Calculations on Se substituting for O (site 2 of 5) in Y3WO7 (C2221) (1 in 28) with vdW-DF2 yield a density of states within about 0.4 eV of the Fermi level of 0.071 states/eV per atom.
Calculations on a neutral Se monovacancy (VSe) in Sc6GeSe2S3 (C2/m) (36-site supercell) with HISS yield a density of states within about 0.4 eV of the Fermi level of 0.346 states/eV per atom.
With r2SCAN+rVV10, we obtain for Si substituting for Pt (site 3 of 3) in Pt3Al (P4/mbm) (1 in 24) a density of states within about 0.4 eV of the Fermi level of 0.383 states/eV per atom.
Calculations on a Ti-on-Hf substitution (TiHf) in C14 Laves phase HfMn2 (1 in every 12 substituted) with GGA-PBEsol yield a density of states within about 0.4 eV of the Fermi level of 1.317 states/eV per atom, a net spin moment of the cell of 0.000 μB and a largest spin moment on one atom of 0.000 μB.
Calculations on Pt4Cu5Al (P-1) with r²SCAN yield a density of states within about 0.4 eV of the Fermi level of 0.363 states/eV per atom.
With r²SCAN, we obtain for a Cr-on-vanadium substitution (Cr_V) in Nb-V-Al compound NbVAl2 (P4/mmm) (Cr doping level: 25%) a density of states within about 0.4 eV of the Fermi level of 0.574 states/eV per atom, a spin polarisation near the Fermi level of 5.17 %, a net spin moment of the cell of 5.582 μB and a largest spin moment on one atom of 3.314 μB.
Calculations on a neutral Cr monovacancy (VCr) in Cr2RhN (chromium rhodium nitride) (P-6m2) (36-site supercell) with LDA yield a density of states within about 0.4 eV of the Fermi level of 0.972 states/eV per atom.
Calculations on a Sn-on-In substitution (SnIn) (9-fold site) in La5In3O (lanthanum indium oxide) (Fmmm) (1 in every 12 substituted) with r2SCAN+rVV10 yield a density of states within about 0.4 eV of the Fermi level of 0.837 states/eV per atom.
With GGA-PBEsol, we obtain for a neutral Ta antisite on the Hf site (TaHf) in HfTa5C6 (hafnium tantalum carbide) (P-3m1) (48-site supercell) a density of states within about 0.4 eV of the Fermi level of 0.298 states/eV per atom.
Calculations on a vanadium-on-Ti substitution in Ti-Rh-Al compound Ti6Rh7Al16 (Fm-3m) (1 in every 6 substituted) with r2SCAN+rVV10+SOC yield a density of states within about 0.4 eV of the Fermi level of 0.447 states/eV per atom.
Calculations on the V-Cr-Rh compound VCr2Rh5 (I4/mmm) with r²SCAN (remark: doubtful) yield a density of states within about 0.4 eV of the Fermi level of 0.950 states/eV per atom, a spin polarisation near the Fermi level of 3.22 % and a largest spin moment on one atom of 2.470 μB.
Calculations on Gd5Sb3 (gadolinium antimonide) (P6_3/mcm) with r²SCAN yield a density of states within about 0.4 eV of the Fermi level of 0.611 states/eV per atom, a spin polarisation near the Fermi level of 2.74 % and a largest spin moment on one atom of 7.724 μB.
With AM05, we obtain for a neutral Mg monovacancy (VMg) (9-fold site) in Sr-Mg-Zn compound SrMg5Zn2 (Immm) (24-site supercell) a density of states within about 0.4 eV of the Fermi level of 0.493 states/eV per atom.
With HSE, we obtain for a neutral B interstitial in Sc4BBrCl4 (C2/m) (30-atom cell) a density of states within about 0.4 eV of the Fermi level of 0.209 states/eV per atom.
Calculations on a Mn-on-Cu substitution (MnCu) (site 1 of 3) in Au-Cu-Sn compound AuCu6Sn5 (P-6m2) (1 in every 18 substituted) with optB88-vdW yield a density of states within about 0.4 eV of the Fermi level of 0.389 states/eV per atom, a spin polarisation near the Fermi level of -7.27 %, a net spin moment of the cell of 3.179 μB and a largest spin moment on one atom of 3.203 μB.
Calculations on a neutral Cl monovacancy (VCl) in ScHCl (R-3m) (24-site supercell) with HSE06+D3(BJ) yield a density of states within about 0.4 eV of the Fermi level of 0.145 states/eV per atom.